DFT results

vdW-DF3-opt2 predicts that ScZrRhCu (F-43m) has an average DOS within approximately ±0.2 eV of the Fermi level of 0.756 states/eV per atom and an average band velocity magnitude at E_F of 3.864 10⁵ m/s.

DFT (r2SCAN) gives bismuth(III) oxide (R-3c) a min. optical phonon freq. at Γ (imag. as negative) of 73.84 cm-1, an average electronic part of the relative permittivity of 6.317, a n_∞ (orientational average) of 2.513 and an optical anisotropy Δn (n_e − n_o) of -0.015. In experiments on Bi2O3 (cubic), the refractive index is 2.42 (at 589 nm).

DFT-PBEsol predicts that V2WTa2 (R-3m) (on the lattice of V2WMo2) has a phonon-limited in-plane resistivity ρ_ab at 300 K of 15.04 μΩ-cm, a phonon-limited resistivity along the c axis at 300 K of 13.15 μΩ-cm, an electron-phonon coupling strength λ of 0.701 and a 300 K electron mean free path of 4.058 nm.

DFT (LDA) gives Ca2ScSe3 (C2/m) an average DOS within approximately ±0.4 eV of the Fermi level of 0.438 states/eV per atom.

DFT (r2SCAN) predicts that RbAg3Te2 (P-3m1) (-0.8% (0001) biaxial strain) has a strain energy E_s of 0.361 meV atom⁻¹ and a mean in-plane stress σ_∥ (positive = tensile) of -0.198 GPa.

GAM gives Ba3SnO4 (I4/mmm) an average DOS within approximately ±0.2 eV of the Fermi level of 0.447 states/eV per atom.

DFT-PBEsol gives ScPtGa (P-6m2) a min. optical phonon freq. at Γ (imag. as negative) of 103.4 cm-1, a phonon-limited in-plane resistivity ρ_ab at 300 K of 67.62 μΩ-cm, a phonon-limited resistivity along the c axis at 300 K of 28.53 μΩ-cm, an electron-phonon coupling strength λ of 0.956 and a 300 K electron mean free path of 2.911 nm.

DFT (r2SCAN) predicts that CaYAg2Ge2 (P-3m1) has a min. optical phonon freq. at Γ (imag. as negative) of -47.84 cm-1.